First-principles data

PBE0-D3(BJ)//ωB97X-D3(BJ) run on gas-phase dissociation GeMe(OMe)2 → Ge(OMe)2 + CH3 (remark: not checked against measurements) finished: bond dissociation energy at 0 K = 1.04 eV